When the decomposition of the RuCl adsorbate to Ru and Cl adatoms on aluminum-terminated RuAl(100) is calculated with rev-vdW-DF2 (remark: this method missed its lab check), the activation barrier relative to the adsorbed reactant is 0.56 eV.
When the gas-phase oxidative addition RhH(CO)3 + H2O → RhH2(OH)(CO)3 is calculated with ωB97X-D3(BJ) (remark: a species has a lower, rearranged form), the net atomic charge of Rh in the product from Hirshfeld population analysis is 0.29 e.
We ran r2SCAN on W at the Ir/TiN coincidence phase boundary with (111) planes facing each other and Ti-terminated TiN (one solute atom per 1.02 nm², matched at 16:13 surface cells, rotated by 13.9°, TiN strained by 0.8% and 0.8%) (remark: this method missed its lab check; an idealized interface, with no sites tried inside the TiN; the conductor would break within itself first) and found that its Rice-Wang embrittlement energy per solute atom, signed negative for embrittlers and positive for cohesion enhancers, solute ending up on the Ir fracture surface is -0.51 eV and its Δ(2γ_int), solute on the Ir fracture surface is -0.08 J m⁻².
We ran HSE06 (relaxed in HSE06) on interstitial O2 in a-InGaZnO4 (cooling rate 3 K/ps) (at a site beside a void where it rests at charge 0 as a triplet O2 molecule, with O bonded to In at 2.58 Å, and O bonded to no metal) (remark: a learned potential made the glass; not checked against measurements, and a related check on crystals missed; one site in one model) and found that its (2-/0) level's depth below the conduction band minimum is 0.84 eV, its (-/0) level's depth below the conduction band minimum is 0.98 eV and its (2-/-) level's depth below the conduction band minimum is 0.70 eV.
We ran HSE06 on r2SCAN geometries on an O atom (bonded to 3 In and 1 Zn; 3.31 Å from the defect) at interstitial H (charge -1; as a hydroxyl; nearest metals Zn at 2.2 Å, In at 2.6 Å, Zn at 2.9 Å, In at 3.1 Å and In at 3.1 Å) in amorphous In-Zn mixed oxide with a molar In-to-Zn ratio of 2:1 (remark: such values missed their lab check; a learned potential made the glass; the structure isn't a minimum in HSE06; it may ionize in a larger cell; metals trap two of the electrons, and in HSE06 such forms are almost never as stable as charge +1; includes a lasting rearrangement of the glass) and found that its ¹⁷O C_Q is 3.37 MHz.
When the aqueous conversion of [TiO(C4H6O6)(H2O)4]²⁺ (distorted octahedral, singlet, ligand bound by 1 carboxyl O, protonated at alcohol O ×2 and carboxyl O ×2) to [Ti(C4H5O6)(OH)(H2O)3]²⁺ (octahedral, singlet, ligand bound by 1 alcohol O and 1 carboxyl O, protonated at alcohol O and carboxyl O ×2) (balanced by liquid water; ligand, in any protonation state: L-tartrate) is calculated with ωB97M-V/SMD//B3LYP-D4 with no outer waters (remark: not checked against measurements), the standard Gibbs energy change at 25 °C is -10.4 kJ/mol.
We ran one-shot HSE06 on r2SCAN+rVV10 orbitals and geometries on a free-standing (011) slab of polar orthorhombic (Pca21) ZrO2 with 8 cation layers (polar axis c, at +1.5% biaxial strain, bare, faces named by its polarization as cut) (remark: not checked against measurements; the film left that phase as it relaxed, and what it became depends on the search; the k-mesh can miss a band edge) and found that its ionization potential of the positively poled surface is 7.05 eV, its ionization energy of the negative polar surface is 7.04 eV, its electron affinity (positive polarization face) is 1.63 eV, its EA of the negatively polarized surface is 1.62 eV and its computed E_gap (counting any surface states) is 5.42 eV.
When gaseous Al(SH)3 (name: tris(sulfanyl)aluminium) is calculated with binary-encounter-Bethe (BEB) theory on Hartree-Fock orbitals with an ωB97M-V threshold (remark: not checked against measurements), the total electron-impact ionization cross section Q_ion(12 eV) is 0.821 Å², the total electron-impact ionization cross section Q_ion(15 eV) is 3.04 Å², the total electron-impact ionization cross section Q_ion(20 eV) is 6.83 Å², the total electron-impact ionization cross section Q_ion(30 eV) is 11.3 Å², the total electron-impact ionization cross section Q_ion(50 eV) is 14.3 Å² and the total electron-impact ionization cross section Q_ion(70 eV) is 14.4 Å².